Simulation summary

## La8IrCu2 [C2/m]
r²SCAN results
average net Bader charge per La atom: 0.73 e
average net Bader charge per Ir atom: -2.44 e
average net Bader charge per Cu atom: -1.69 e

## Hf2NbRu3 [P4/mmm]
r²SCAN results
L* (CIELAB colour): 77
a*: -1
color parameter b*: 1
CIELAB chroma: 1

## Y2PtAuGa4 [Amm2]
r²SCAN results
reflectance (λ = 450 nm): 51 %
reflectance (λ = 550 nm): 53 %
reflectance (λ = 633 nm): 55 %
reflectance (λ = 650 nm): 55 %

## BaSr5Au6 [Cmmm]
r²SCAN results
absorption cross section per particle volume (C_abs/V) for a small sphere immersed in water, 400 to 700 nm: 35 μm²/μm³
absorption cross section per particle volume (C_abs/V) for a small sphere immersed in water, 700 to 1350 nm: 11 μm²/μm³

## Ti2MoRh [P4/mmm]
r²SCAN results
reflectance (λ = 450 nm): 52 %
reflectance (λ = 550 nm): 58 %
reflectance (λ = 633 nm): 63 %
reflectance (λ = 650 nm): 64 %

## La2Co4GaGe3 [P-4m2]
r²SCAN results
formation energy per atom: -0.4 eV atom⁻¹

## C7H8AgN3O4 [P-1]
HSE06 results
theoretical smallest valence-to-conduction band separation at the same k-point: 2.52 eV
theoretical energy gap including spin-orbit interaction: 2.51 eV

## CsCuCrTe2Se [P2_1/m]
r2SCAN+rVV10 results
per-atom electron population of the occupied Cs(5p) states: 6.0
occupied Cs 5p band centre relative to EF: -9.06 eV
per-atom electron population of the occupied Cu(3d) states: 9.7
occupied Cu 3d band centre relative to EF: -2.60 eV
per-atom electron population of the occupied Cr(3d) states: 4.8
occupied Cr 3d band centre relative to EF: -2.03 eV

## ZrFe6P4 [P-6m2]
r²SCAN results
bulk modulus B0: 152 GPa

## Sn3VBr8 [R-3m]
r2SCAN+U+rVV10 results
minimum vanadium–bromine bond distance d_min: 2.69 angstrom
minimum tin–bromine bond distance d_min: 2.96 angstrom

## KAgTcCl6 [P-31c]
r2SCAN+rVV10 shifted to the HSE06 gap results
theoretical offset of the absorption onset above the band gap: 0.01 eV
lowest photon energy with direct absorption coefficient α_dir ≥ 10 μm⁻¹: 2.75 eV
α_direct at λ = 589 nm: 0.00 per μm
ideal solar cell efficiency η (thickness L = 0.5 μm, direct absorption): 8.0 %

## CsPuP2S7 [P2_1/c]
HSE06 results
theoretical smallest valence-to-conduction band separation at the same k-point: 3.19 eV

## ZrTiGa [P4/nmm]
r²SCAN results
optical dielectric constant (real part, 633 nm): 1.4
absorptive part ε2 of the complex permittivity for 633 nm light: 16

## K2Li2CeO4 [C2/m]
r2SCAN shifted to the HSE06 gap results
static refractive index n(0): 1.80
electronic part of the relative permittivity (εel): 3.25
refractive index at 589 nm: 1.84
Δn (long-wavelength limit): 0.102
optical birefringence at 589 nm: 0.115
Abbe value: 30

## Ba2I3Br [C2/m]
r2SCAN+rVV10 results
theoretical smallest valence-to-conduction band separation at the same k-point: 4.27 eV
theoretical energy gap including spin-orbit interaction: 3.96 eV

## Mg5RhCu4 [P4/mmm]
r²SCAN results
minimum magnesium–rhodium bond distance d_min: 2.66 angstrom
minimum magnesium–copper bond distance d_min: 2.70 angstrom

## RbPb2YF8 [Pmmm]
r2SCAN+SOC results
spin splitting ΔEVB: 0.00 meV
k-linear spin-splitting coefficient of the valence band: 0.00 eV Å
CB spin splitting: 0.00 meV
k-linear conduction-band spin-splitting coefficient: 0.00 eV Å

## Ag3SbI2Cl6 [C2/m]
r2SCAN+rVV10 results
Bader volume averaged over Ag sites: 21.3 Å3
Bader volume averaged over Sb sites: 13.1 Å3
Bader volume averaged over I sites: 41.6 Å3
Bader volume averaged over Cl sites: 27.2 Å3

## Y3Zn2Ge4 [C2/m]
r²SCAN results
absorption cross section per particle volume (C_abs/V) for a small sphere immersed in water, 400 to 700 nm: 12 μm²/μm³
absorption cross section per particle volume (C_abs/V) for a small sphere immersed in water, 700 to 1350 nm: 4.6 μm²/μm³

## Li2Cu2NpS4 [C2/m]
r²SCAN results
E_hull: 6 meV per atom
E_coh per atom: 4.23 eV atom⁻¹
volumetric mass density: 5.01 g/cm³
formation enthalpy with spin-orbit coupling: -1.213 eV atom⁻¹

## Hf4ZrC5 [I4/m]
r²SCAN results
Im ε_inter at ħω = 3 eV: 10
Im ε_inter at ħω = 5 eV: 8.8

## CrFe3Ni12 [P4/mmm]
r²SCAN results
minimum iron–nickel bond distance d_min: 2.46 angstrom
closest Ni–Ni contact distance: 2.48 angstrom
minimum chromium–nickel bond distance d_min: 2.49 angstrom

## La2IrO6 [P2_1/c]
r²SCAN results
valence-band separation Ev1 − Ev2 within the VBM spin channel: 0.06 eV

## Nb2WRh9 [P4/mmm]
r²SCAN results
total DOS at the Fermi energy calculated with SOC: 0.52 per eV per atom
E_coh (SOC): 6.10 eV atom⁻¹